Simulation summary

According to r²SCAN+rVV10, Pd(SO4)2 [C2/m] has a bulk modulus divided by modulus of rigidity of 1.88, a v_l of 3.29 km s⁻¹, a transverse elastic wave velocity v_t of 1.84 km s⁻¹, an average elastic wave velocity v_m of 2.04 km s⁻¹, a Debye temperature (Θ_D) of 260 K and a lower limit of lattice thermal conductivity of 0.71 W m-1 K-1.